When a substitutional carbon impurity at the nitrogen site in wurtzite gallium mononitride (1 in every 18 substituted) is calculated with DFT-PBEsol, the theoretical max. energy gap near E_F is 1.769 eV and the theoretical E_LUMO − E_HOMO is 0.000 eV. Measurements on undoped GaN (wurtzite, P63mc) find a band gap of 3.4 eV (at Γ).